Q: What does harmonic transition-state theory on RPBE//rev-vdW-DF2 give for CH3CH2OH* → CH3CHOH* + H* on Ru(0001) precovered with 11.8 F/nm² (cell cross-section 1.02 nm^2)?
A: The log10 of the forward rate constant in s⁻¹ (200 °C) is -11.0, the log10 of the forward rate constant in s⁻¹ (300 °C) is -7.0 and the log10 of the forward rate constant in s⁻¹ (400 °C) is -4.1.

Q: What does harmonic transition-state theory on RPBE//rev-vdW-DF2 give for the loss of one H atom from adsorbed HCOOH to the Ir(111) surface, leaving HCOO* and H*, at a CH2CHCH2 precoverage of 2.9 per nm² (cell cross-section 1.03 nm^2) (remark: the reactant is unbound in this method, so this means little)?
A: The log10 of the forward rate constant in s⁻¹ (200 °C) is 11.7, the log10 of the forward rate constant in s⁻¹ (300 °C) is 11.9 and the log10 of the forward rate constant in s⁻¹ (400 °C) is 12.0.

Q: What does harmonic transition-state theory on RPBE//rev-vdW-DF2 give for the reaction Rh(cod)* → Rh* + cod* on Rh(100) (cod: 1,5-cyclooctadiene) (remark: the path may rise further; only an estimate, as no saddle converged)?
A: The log10 of the forward rate constant in s⁻¹ (200 °C) is -5.8, the log10 of the forward rate constant in s⁻¹ (300 °C) is -2.6, the log10 of the forward rate constant in s⁻¹ (400 °C) is -0.3 and the log10 of the backward rate constant in s⁻¹ (300 °C, per site at unit coverages) is 6.3.